First-principles data

## B2 MnRh, spins up-up-down
EV93 results
magnetic moment: 0.72 μB/atom

## FeCo3N (Pm-3m), -1.2% uniaxial strain along [110]
SCAN results
magnetic moment: 1.58 μB/atom

## CoCuAl2 (P4/mmm), on the lattice of RuCuAl2
PBEsol results
magnetic moment: 0.15 μB/atom

## MgLa2Co2 (Cmmm)
WC results
magnetic moment: 0.26 μB/atom

## FeCo4Cu3 (Pmmm), +3% biaxial strain in the (100) plane
PBEsol results
magnetic moment: 1.16 μB/atom

## Mn6NiBi2 (P-62m)
r2SCAN results
remark: not the ground state; doubtful: it relaxed to a cell whose proportions differ from the given one's by over 8%
magnetic moment: 2.79 μB/atom

## ScBiFe2O6 (R3), spins alternating (0001) planes
HISS results
magnetic moment: 0.00 μB/atom

## FeIr8 (I4/mmm)
TM results
magnetic moment: 0.19 μB/atom

## NaSr2Fe2N3 (C2/c), -3% uniaxial strain along [100]
r2SCAN results
magnetic moment: 0.00 μB/atom

## Hf4VSSe9 (P3m1)
rVV10 results
magnetic moment: 0.07 μB/atom

## PbMnWO6 (P312), spins parallel
r2SCAN results
magnetic moment: 0.33 μB/atom

## H4Pb2CuO4Br2 (P4mm), on the lattice of H4Pb2CuO4Cl2
HSE06 results
magnetic moment: 0.08 μB/atom